Computed values

With HSE06, we obtain for double perovskite Ca2InNbO6 a computed band gap of 5.08 eV. With HSE06, we obtain for PrTa3O9 [P2_1/m] (remark: 4f levels left out) a computed band gap of 4.77 eV. Calculations on Gd2V2O7 [C2] with HSE06 yield a computed band gap of 2.40 eV. Calculations on ScHf2B6 [P6/mmm] with r2SCAN yield a N(EF) of 0.15 per eV per atom. With r2SCAN, we obtain for RbKAgH3 [P2_1/m] an Ag–H nearest-neighbor distance of 1.68 angstrom, a K–H nearest-neighbor distance of 2.57 angstrom and a Rb–H nearest-neighbor distance of 2.85 angstrom. With r2SCAN+U+rVV10 shifted to the HSE06 gap, we obtain for TlCoMnCl6 [P1] a static index of refraction (electronic only) of 2.24, an ε∞ of 5.00, a n at 589 nm of 2.02, a Δn (long-wavelength limit) of 0.364, an optical anisotropy Δn (589 nm) of 0.455 and a photon energy hν at the 1 per micron onset of direct absorption of 1.21 eV. Calculations on CuCoTiS4 [Imma] with r2SCAN yield an ωp of 0.46 eV, a Fermi-surface rms average of vF of 2.29 ×10⁵ m/s, a figure of merit ρ0λ of 574 ×10⁻¹⁶ Ω m², a lowest plasma frequency ωp of 0.25 eV, a maximum Drude plasma frequency of 0.66 eV and a product of resistivity and electron mean free path along the most favourable axis of 298 ×10⁻¹⁶ Ω m². With r2SCAN, we obtain for ZrGaAl2 [I4/mmm] a mean atomic volume of 17.4 Å3/atom. Calculations on Zr5Si2Te [I4/mcm] with r2SCAN yield an imaginary part of the dielectric constant due to interband transitions at 0.5 eV of 47, an imaginary part of the dielectric constant due to interband transitions at 0.75 eV of 38, an imaginary part of the dielectric constant due to interband transitions at 1 eV of 31, an imaginary part of the dielectric constant due to interband transitions at 1.25 eV of 26, an imaginary part of the dielectric constant due to interband transitions at 1.5 eV of 22 and an imaginary part of the dielectric constant due to interband transitions at 2 eV of 18. Calculations on Lu2Te3 (lutetium(III) telluride) [Fddd] with r2SCAN+rVV10 yield a Lu–Te nearest-neighbor distance of 3.00 angstrom. With r2SCAN+rVV10, we obtain for K2MgHf2Se6 [C2/m] a hole effective mass along the b axis of 0.41 m₀, a hole effective mass along [100] of 0.45 m₀ and an out-of-plane hole effective mass (⊥ ab) of 12 m₀. Calculations on TiV2MoO6 [R3] with r2SCAN+U yield an O 2p electron count per atom (filled states) of 5.0 and a VBM-referenced center of mass of the occupied O 2p partial DOS of -4.98 eV. With r2SCAN, we obtain for MnCu2Au2 [C2/m] a 3d-projected local density of states at the Fermi level per eV per manganese atom of 0.32, a 3d-projected local density of states at the Fermi level per eV per copper atom of 0.080 and a 5d-projected local density of states at the Fermi level per eV per gold atom of 0.064. With r2SCAN, we obtain for Nb3Mo2 [I4/mmm] a N(EF) of 0.63 per eV per atom. Calculations on VRh2Pt3 [Fddd] with r2SCAN yield a 3d-projected local density of states at the Fermi level per eV per vanadium atom of 1.25, a 4d-projected local density of states at the Fermi level per eV per rhodium atom of 1.13 and a 5d-projected local density of states at the Fermi level per eV per platinum atom of 0.78. Calculations on Ir-193 Moessbauer spectrometry of Ti2Ta2Ir [I4/mmm] with r2SCAN yield an Ir Mössbauer shift δ (w.r.t. Ir metal) of 1.25 mm/s. Calculations on CuAuGa2O4 [P-6m2] with r2SCAN yield a bulk-to-shear modulus ratio of 2.81, a longitudinal elastic wave velocity (vl) of 5.57 km/s, a transverse sound velocity of 2.74 km/s, a Debye velocity of 3.07 km/s, a ΘD of 406 K and a κL,min of 1.2 W/mK. With r2SCAN+rVV10, we obtain for La4SnSe3 [I4/mmm] (remark: metallic, and in good metals electrons carry most of the heat) a bulk-to-shear modulus ratio of 1.81, a longitudinal elastic wave velocity (vl) of 4.28 km/s, a transverse sound velocity of 2.41 km/s, a Debye velocity of 2.68 km/s, a ΘD of 257 K and a κL,min of 0.52 W/mK. Calculations on Sr3Ru4Ga4 [I-43m] with r2SCAN yield a CIELAB lightness L* of 77, an a* value of 4, a b* of 15 and a C* (CIELAB color) of 15. Calculations on C16H16N4O4 [P-1] with r2SCAN+rVV10 yield a shear elastic modulus of 13.3 GPa, a Young's modulus E of 34.7 GPa, a ν of 0.31, a density of 1.62 g/cm3, a K of 16.7 GPa and an elastic anisotropy index Aᵁ of 17. Calculations on Ru-99 Moessbauer spectrometry of Sc3Ru [Immm] with r2SCAN yield a Ru Mössbauer shift δ (w.r.t. Ru metal) of 0.03 mm/s, a Mössbauer quadrupole coupling of ruthenium of 0.82 mm/s, a zz component of the Ru electric-field-gradient tensor in its principal axis system of 10.6 ×10²¹ V/m² and a Ru quadrupolar asymmetry parameter ηQ of 0.98. Calculations on FrLiTe [P4/nmm] with r2SCAN+rVV10 yield a heat of formation of -1.22 eV atom⁻¹. With r2SCAN+rVV10, we obtain for Sr2AgPbCl8 [P-1] a mh* at 8° from [1−10] of 15 m₀ and a mh* at 12° from [10−1] of 26 m₀. Calculations on BiPd2F8 [C2/m] with r2SCAN+rVV10 yield a shear elastic modulus of 16.3 GPa, a Young's modulus E of 43.9 GPa, a ν of 0.35, a density of 6.01 g/cm3, a K of 36.5 GPa and an elastic anisotropy index Aᵁ of 4.0.